Calculated properties

| formula | space group | method | energy of formation [eV per atom] |
|---|---|---|---|
| ordered PbS0.4Se0.4Te0.2 | R3m, no. 160 | PBEsol | -0.50 |
| In2Ga7 | P-31m, no. 162 | r2SCAN | 0.11 |
| C12H16NiO2Te8 | P-1, no. 2 | rVV10 | 0.04 |
| Cu2CoAl2 | I4/mmm | HSE06 | -0.07 |